Computed values

| Crystal | Space group | Case | Functional | Remark | Result |
|---|---|---|---|---|---|
| tetragonal Al₄Cu₂Fe (101) | No. 139 | 3.8 Å thick layer | hybrid DFT (HSE06) | - | average DOS within approximately ±0.2 eV of the Fermi level 0.361 states/eV per atom |
| Mg4GaSn | P4/mmm | - | OFR2 | - | average DOS within approximately ±0.2 eV of the Fermi level 0.365 states/eV per atom |
| RuCoNi2 | P-6m2 | - | BEEF-vdW | - | average DOS within approximately ±0.2 eV of the Fermi level 1.346 states/eV per atom; average Fermi velocity 2.524 10⁵ m/s; spin polarisation in the vicinity of the Fermi level -36.25 %; highest spin moment of any atom 1.763 μB |
| monoclinic Hf₂TaTe₆ | No. 12 | isolated sheet, 2-layer-thick film | BEEF-vdW | - | average DOS within approximately ±0.2 eV of the Fermi level 0.447 states/eV per atom |
| RuIrCuAl | P4mm | (110) surface, 8.1 Å film | vdW-DF3-opt1 | - | average DOS within approximately ±0.2 eV of the Fermi level 0.833 states/eV per atom |
| C₂Hf₄InSb | - | (112̄0)-oriented film, around 8 Å in thickness, indices relative to the ordered structure's axes, outermost Sb exchanged for As | hybrid DFT (HSE06) | - | average DOS within approximately ±0.2 eV of the Fermi level 0.380 states/eV per atom |
| tetragonal CaNb₂O₆Sr | No. 121 | - | DFT (r2SCAN) | - | average DOS within approximately ±0.2 eV of the Fermi level 0.285 states/eV per atom |
| trigonal PtSbSe (112̄0) | No. 156 | 11.7 Å thick layer | hybrid DFT (HSE06) | - | average DOS within approximately ±0.2 eV of the Fermi level 0.177 states/eV per atom |
| tetragonal B₂LaNRh₂ (100) | No. 139 | 5.8 Å thick layer | r2SCAN+rVV10 | - | average DOS within approximately ±0.2 eV of the Fermi level 0.304 states/eV per atom |
| V5Cr4 | I4/mmm | - | mBEEF | - | average DOS within approximately ±0.2 eV of the Fermi level 0.936 states/eV per atom |
| orthorhombic Ga₂Mg₃Zn₃ (010) | No. 63 | 10.2 Å thick layer | DFT (PBEsol) | - | average DOS within approximately ±0.2 eV of the Fermi level 0.339 states/eV per atom |
| hexagonal Au₆Ba₂Ge₃ (101̄0) | No. 189 | 13.6 Å thick layer | hybrid DFT (HSE06) | doubtful | average DOS within approximately ±0.2 eV of the Fermi level 0.365 states/eV per atom |
| hexagonal CuGe (112̄0) | No. 194 | 11.3 Å thick layer | HSEsol+SOC | - | average DOS within approximately ±0.2 eV of the Fermi level 0.314 states/eV per atom |
| rhombohedral Rh₂Ta₃V₃ | No. 155 | - | optB88-vdW | - | average DOS within approximately ±0.2 eV of the Fermi level 0.768 states/eV per atom |
| In2Te | Cmcm | (010) surface, 12.9 Å film | MS0 | - | average DOS within approximately ±0.2 eV of the Fermi level 0.360 states/eV per atom |
| orthorhombic AgCuNiSn (010) | No. 40 | 8.9 Å thick layer | HSEsol | doubtful | average DOS within approximately ±0.2 eV of the Fermi level 0.341 states/eV per atom |